{"compound": "Ni4Mn3Al", "space_group": "Im-3m", "method": "DFT-PBE", "remark": "doubtful: it includes the strain energy of another functional's geometry", "energy relative to the composition-weighted average of NiAl and NiMn in their Pm-3m forms [meV/atom]": -0.183}